Compound  Space group  Method  Result
tetragonal Pd7InBi2  I4/mmm, No. 139  DFT (r2SCAN)  number of electrons in occupied 6s states per Bi atom 1.7; centroid of the occupied Bi 6s PDOS (EF = 0) -11.46 eV; number of electrons in occupied 6p states per Bi atom 3.1; centroid of the occupied Bi 6p PDOS (EF = 0) -3.64 eV
triclinic AlC3NS2Cl5  P-1, No. 2  r2SCAN+rVV10  number of electrons in occupied 3p states per S atom 3.3; VBM-referenced center of mass of the occupied S 3p partial DOS -4.35 eV; number of electrons in occupied 3p states per Cl atom 5.4; VBM-referenced center of mass of the occupied Cl 3p partial DOS -1.96 eV
tetragonal Au6SnSb  I4/mmm, No. 139  DFT (r2SCAN)  number of electrons in occupied 5d states per Au atom 9.7; centroid of the occupied Au 5d PDOS (EF = 0) -4.60 eV; number of electrons in occupied 5s states per Sn atom 1.7; centroid of the occupied Sn 5s PDOS (EF = 0) -7.23 eV; number of electrons in occupied 5p states per Sn atom 2.6; centroid of the occupied Sn 5p PDOS (EF = 0) -4.45 eV
tetragonal BaCu6Sn2  P4/mmm, No. 123  DFT (r2SCAN)  number of electrons in occupied 5p states per Sn atom 3.5; centroid of the occupied Sn 5p PDOS (EF = 0) -2.58 eV
cubic Na6GeI8  Fm-3m, No. 225  r2SCAN+rVV10  number of electrons in occupied 4s states per Ge atom 2.0; VBM-referenced center of mass of the occupied Ge 4s partial DOS -6.22 eV; number of electrons in occupied 4p states per Ge atom 1.8; number of electrons in occupied 5p states per I atom 5.6; VBM-referenced center of mass of the occupied I 5p partial DOS -1.54 eV
rhombohedral NiRh4Ge2  R-3m, No. 166  DFT (r2SCAN)  number of electrons in occupied 4p states per Ge atom 2.7; centroid of the occupied Ge 4p PDOS (EF = 0) -4.34 eV
tetragonal CaGe3  I4/mmm, No. 139  DFT (r2SCAN)  number of electrons in occupied 4s states per Ge atom 1.6; centroid of the occupied Ge 4s PDOS (EF = 0) -8.09 eV; number of electrons in occupied 4p states per Ge atom 2.8; centroid of the occupied Ge 4p PDOS (EF = 0) -3.26 eV
monoclinic Cu2MnSnSe2S2  C2, No. 5  DFT (r2SCAN)  number of electrons in occupied 3d states per Cu atom 9.8; VBM-referenced center of mass of the occupied Cu 3d partial DOS -1.85 eV; number of electrons in occupied 3d states per Mn atom 5.3; VBM-referenced center of mass of the occupied Mn 3d partial DOS -3.28 eV; number of electrons in occupied 5s states per Sn atom 1.3; VBM-referenced center of mass of the occupied Sn 5s partial DOS -8.77 eV
Rb3H3As2O8  P1  DFT (r2SCAN)  number of electrons in occupied 4p states per Rb atom 6.0; VBM-referenced center of mass of the occupied Rb 4p partial DOS -8.38 eV; number of electrons in occupied 1s states per H atom 0.4; VBM-referenced center of mass of the occupied H 1s partial DOS -6.50 eV; number of electrons in occupied 4s states per As atom 0.5; VBM-referenced center of mass of the occupied As 4s partial DOS -8.06 eV
tetragonal NbCoRu2  P4/mmm, No. 123  DFT (r2SCAN)  number of electrons in occupied 4d states per Nb atom 4.2; centroid of the occupied Nb 4d PDOS (EF = 0) -3.02 eV; number of electrons in occupied 3d states per Co atom 7.7; centroid of the occupied Co 3d PDOS (EF = 0) -2.22 eV; number of electrons in occupied 4d states per Ru atom 7.3; centroid of the occupied Ru 4d PDOS (EF = 0) -2.77 eV
triclinic C18H20CoN4O6  P-1, No. 2  r2SCAN+rVV10  number of electrons in occupied 2p states per N atom 3.6; VBM-referenced center of mass of the occupied N 2p partial DOS -6.35 eV; number of electrons in occupied 1s states per H atom 0.6; VBM-referenced center of mass of the occupied H 1s partial DOS -7.12 eV; number of electrons in occupied 3d states per Co atom 7.2; VBM-referenced center of mass of the occupied Co 3d partial DOS -1.78 eV
triclinic Ba2Ag2CuMgF14  P-1, No. 2  r2SCAN+U  number of electrons in occupied 2p states per F atom 5.7; VBM-referenced center of mass of the occupied F 2p partial DOS -2.51 eV